Calculated properties

formula & functional & largest atomic spin magnetic moment [Bohr magnetons] \\
\hline
cubic perovskite AgNiF$_{3}$ & PBEsol & 1.489 \\